Calculated properties

With PBEsol ΔSCF on r2SCAN+rVV10 geometries, we obtain for a surface In atom (bonded to 5 O, and to O of the adsorbate; 0.9 Å below the adsorbate-free surface's top heavy atom) beside intact adsorbed iPrOH on C-type (bixbyite) In2O3(111) without adsorbates (adsorbate coverage of 0.56 per nm²) an In 3d5/2 relative binding energy (substrate line set to zero) of -0.04 eV.